## the gas-phase dissociation TiHF2⁺ → TiHF + F⁺
ωB97M-V//ωB97X-D3(BJ) results
remark: not checked against measurements
reaction energy for dissociation at 0 K: 14.71 eV

## amorphous Si3N4 with NH2 and NH surface densities of 4.3 and 4.3 nm⁻², respectively, Mo atom (in C6MoO6; bonded to 6 C) of reacted Mo(CO)6 (turned into C6H2MoNO6 (with NH2 from the slab, on Si)), coverage 0.86 per nm²
HSE06 ΔSCF on r2SCAN+rVV10 geometries results
remark: not checked against measurements; one small patch, and a learned potential made the glass; the surface is metastable, as it has a lower form; other products may be lower; less sure for a transition metal in a compound
core-level Mo 3d5/2 binding-energy shift (relative to Mo bonded to 6 C in gaseous hexacarbonylmolybdenum): -2.73 eV